| Formula | Symmetry | System | Functional | Remark | Result |
|---|---|---|---|---|---|
| Au2Cu3Al2 | No. 12 | (001)-oriented surface, 18.9 Å thick | r2SCAN meta-GGA | - | density of states within about 0.2 eV of the Fermi energy 0.307 states/eV per atom |
| TaPtSe5 | No. 63 | - | r2SCAN+D3(BJ) | - | cell parameter a 3.513 Å; unit-cell edge length b 12.55 Å; c-axis length 14.32 Å; density 8.112 g/cm³; mean nearest-neighbour (NN) spacing 2.525 Å; average layer spacing d_avg 6.276 Å |
| rhombohedral arsenic telluride | - | 2D sheet, 3-layer stack | PBEsol+D3 | - | ionization energy 4.63 eV |
| Ta3Nb8 | No. 12 | (001)-oriented surface, 18.6 Å thick | rev-vdW-DF2 | doubtful: it includes the strain energy of another functional's geometry | surface energy γ 2.80 J m⁻² |
| NbVB | No. 139 | (100)-oriented surface, 9.9 Å thick | MACE-MPA-0 (machine-learned potential) | - | surface energy γ 2.77 J m⁻² |
| BaTa2O6 | P-31m | - | r2SCAN meta-GGA | - | bulk modulus B 98 GPa |
| ScFeGe | I4/mmm | (100) surface, 7.8 Å film | HSE06 hybrid DFT | doubtful | work function Φ 3.88 eV |
| Ga3Al2P4Sb | No. 160 | (11-20)-oriented surface, 7.9 Å thick | SCAN+rVV10 | - | calculated minimum direct band gap 1.456 eV |
| Cs2RbScF6 | - | (110) film, about 13 Å thick (on the ordered crystal's own axes), with H for the outermost F | HSE06 hybrid DFT | - | E_vac − E_CBM 1.25 eV |
| Y8Ge3PS4 | No. 166 | neutral antisite S on the Ge sublattice, 32-atom host supercell | HSE06 hybrid DFT | - | density of states within about 0.4 eV of the Fermi energy 0.202 states/eV per atom |
| YSc3In2N6 | No. 6 | Sn replacing In (site 2 of 2), substituted fraction x = 1/4 | HSE06 hybrid DFT | doubtful: it includes the strain energy of another functional's geometry | substitutional energy 1.20 eV |
| Ru5Si3 | No. 55 | - | HSE03 | - | density of states within about 0.4 eV of the Fermi energy 0.495 states/eV per atom |